Calculations on a regular Hf-O bond near the interface of orthorhombic Hf0.5Zr0.5O2(100) on amorphous SiO2 (0.2 Å into the orthorhombic Hf0.5Zr0.5O2 from interface 1, total charge 0, reaction: among the atoms of Hf-O + H2O, a step that breaks Hf-O, O-Si and O-H and forms O-H) with HSE06 (remark: one path at one site in one model; not checked against measurements) yield an E_FS − E_IS of 0.27 eV.
Calculations on a Ga dangling bond (backed by three N) near the interface of Si3N4 on the polar faces of Al0.25Ga0.75N (0.6 Å into the Al0.25Ga0.75N from interface 1, the metal face, (0001), of Al0.25Ga0.75N against Si3N4, total charge 0, reaction: Ga• + H2 → Ga-H + H) with r²SCAN (remark: one path at one site in one model; the released atom ends up bonded, not free; an end point may not be fully relaxed; the path dips below its start; not checked against measurements) yield an E_FS − E_IS of 0.25 eV.
With HSE06, we obtain for a near-interface C dangling bond backed by three Si, Al2O3 on 4H-SiC(0001) (1.0 Å into the 4H-SiC from interface 2, the C face, (000-1), of 4H-SiC against Al2O3, total charge +1, reaction: among the atoms of C-H + H on an anion, a step that breaks C-H, O-Al and O-H and forms C-H, O-H and Al-O) (remark: one path at one site in one model; not checked against measurements) an E_FS − E_IS of 0.51 eV.
With RPBE, we obtain for a near-interface dangling-bond defect on a Si atom bonded to three O atoms, in SiO2 on (001) silicon (model 2) (2.6 Å into the amorphous SiO2 from interface 1, total charge 0, reaction: among the atoms of Si• + HCl, a step that breaks H-Cl and Si-H and forms Si-H and Si-Cl) (remark: one path at one site in one model; not checked against measurements) an E_FS − E_IS of 0.98 eV.
Calculations on a Si dangling bond (backed by three Si, a model of the Pb1 centre) near the interface of Si4O5N2/Si(001) (1.0 Å into the Si from interface 2, total charge 0, reaction: among the atoms of Si-F + H2O, a step that breaks Si-F and Si-O and forms Si-O and Si-F) with HISS (remark: one path at one site in one model; not checked against measurements) yield an E_FS − E_IS of 0.96 eV.
With RPBE, we obtain for a dangling bond of N3≡Si• type near the Si3N4 interface with both polar faces of GaN (5.1 Å into the amorphous Si3N4 from interface 2, the N face, (000-1), of GaN against Si3N4, total charge 0, reaction: Si-H + H′2 → Si-H′ + HH′) (remark: one path at one site in one model; not checked against measurements) an E_FS − E_IS of 0.00 eV.
With HISS, we obtain for V_O near the a-SiO2/a-InGaZnO4 interface (0.1 Å into the amorphous SiO2 from interface 2, total charge +2, reaction: H in the O vacancy + H on a nearby anion → the vacancy + H2) (remark: one path at one site in one model; the end was held apart, and is no minimum; not checked against measurements) an E_FS − E_IS of 2.10 eV.
With r²SCAN, we obtain for V_O near the a-HfO2/a-InGaZnO4 interface (6.7 Å into the amorphous InGaZnO4 from interface 2, total charge +2, reaction: H in the O vacancy + H on a nearby anion → the vacancy + H2) (remark: one path at one site in one model; the H2 is bound to the site; the end is hardly a minimum; the reactants have a lower arrangement; not checked against measurements) an E_FS − E_IS of 1.17 eV.
With HSE06, we obtain for a C dangling bond (backed by three Si, a C adatom over a second-layer C) near the interface of nitrided SiO2 on the polar faces of 4H-SiC (0.5 Å into the amorphous SiO2 from interface 1, the Si face, (0001), of 4H-SiC against nitrided SiO2, total charge +1, reaction: C-H + H in a bond of the channel → bare C + H2) (remark: one path at one site in one model; the bonds that change differ from those named; an end point may not be fully relaxed; the path dips below its end; this method missed its lab check) an E_FS − E_IS of 0.06 eV.
Calculations on oxygen atom at a regular site near the amorphous HfO2/amorphous In3GaZn2O8 interface (2.0 Å into the amorphous HfO2 from interface 1, total charge +1, reaction: O-H → H on another O, sought towards the channel's middle) with HISS (remark: one path at one site in one model; the end differs between HSE06 and r2SCAN; not checked against measurements) yield an E_FS − E_IS of 0.44 eV.
Calculations on a near-interface Ge dangling bond with three Ge back-bonds at GeO2/Ge(001) (1.5 Å into the Ge from interface 2, total charge 0, reaction: Ge• + H2O → Ge-OH + H) with r²SCAN (remark: one path at one site in one model; the released atom ends up bonded, not free; an end point may not be fully relaxed; the path dips below its end; not checked against measurements) yield an E_FS − E_IS of 1.01 eV.
Calculations on •Si≡(Ge,O,Si) dangling bond near the interface of the HfO2/SiO2/Si0.75Ge0.25(001) stack with the Si0.75Ge0.25 strained to Si (0.6 Å into the Si0.75Ge0.25 from interface 1, the upper (001) face of Si0.75Ge0.25 against SiO2, total charge 0, reaction: Si-H + H′2 → Si-H′ + HH′) with r2SCAN+rVV10 (remark: one path at one site in one model; the same calculation in HSE06 missed its lab check) yield an E_FS − E_IS of -0.35 eV.